compound & system & theory & remark & result \\
\hline
Pca2_1 HfO$_2$ (011) slab in vacuum (8 cation layers) & P$_s$ along c, 2 × (F⁻ adsorbed on the + face, F replacing O on the − face) per cell of area 37 Å² & LDA on r2SCAN+rVV10 geometries & not checked against measurements; includes the effect of the field from its faces' net charge; it may have no barrier to the lower form; only metastable & surface excess energy per unit area, averaged over the top and bottom surfaces and referenced to the crystal and free HF and H$_2$O at 0 K 0.814 J m-2; ΔE vs. bulk m-phase (P21/c) and free HF and H$_2$O at 0 K 284.5 meV per cation \\
Pca2_1 ZrO$_2$ (011) slab in vacuum (8 cation layers) & polar c axis, 3 NH substituting for O per face in a 38 Å² surface cell & LDA on r2SCAN+rVV10 geometries & not checked against measurements; includes the effect of the field from its faces' net charge; it may have no barrier to the lower form; only metastable & surface excess energy per unit area, averaged over the top and bottom surfaces and referenced to the crystal and free NH$_3$ and H$_2$O at 0 K 2.988 J m-2; ΔE vs. bulk m-phase (P21/c) and free NH$_3$ and H$_2$O at 0 K 922.1 meV per cation \\
Pca2_1 Hf$_{0.5}$Zr$_{0.5}$O$_2$ (101) slab in vacuum (8 cation layers) & P ∥ c, alternating Hf/Zr planes, 1 H$_2$O(ads)/37 Å² on each face & one-shot HSE06 on r2SCAN+rVV10 orbitals and geometries & not checked against measurements; includes the effect of the field from its faces' net charge; it may have no barrier to the lower form; only metastable & surface excess energy per unit area relative to the parent crystal and gaseous H$_2$O at 0 K, averaged over both sides 0.828 J m-2; relative energy (references: bulk monoclinic P21/c and free H$_2$O, 0 K) 304.0 meV per cation \\